cadmium hafnate (Cmcm, no. 63), with the lattice vectors of CaHfO₃ by HSE06+BSE → n(589 nm) with excitonic effects 2.215